Simulation summary

Cs2AgIrI6 [Fm-3m, #225] (element: Cs) was studied in a learned potential, harmonic, on a structure that the potential relaxed and DFT didn't, where its minimum optical mode frequency at Γ from a machine-learning force field (MLFF, imaginary modes negative) equals -17 cm⁻¹, its MLIP highest zone-center phonon frequency without the non-analytical correction equals 175 cm⁻¹, its minimum phonon frequency over cell-doubling q-points with a machine-learned interatomic potential (negative values denote imaginary frequencies) equals -15 cm⁻¹, its imaginary soft-mode frequency from an ML potential (most negative value, 0 if none) equals -17 cm⁻¹ and its MLIP maximum phonon frequency equals 183 cm⁻¹.